Simulation summary

Ag_i in tetragonal perovskite TiBaO3 was studied in DFT-r2SCAN (remark: the perfect host is probably unstable at 0 K), where its QTAIM charge of the Ag atom with the defect in the +3 charge state equals 1.07 e, its QTAIM charge of the Ag atom with the defect in the +2 charge state equals 0.82 e and its QTAIM charge of the Ag atom with the defect in the +1 charge state equals 0.55 e.
Within DFT-r2SCAN, Ag on B's site in cubic BAs (F-43m) (remark: this charge state isn't settled) is found to have a QTAIM charge of the Ag atom with the defect in the +1 charge state of -0.04 e.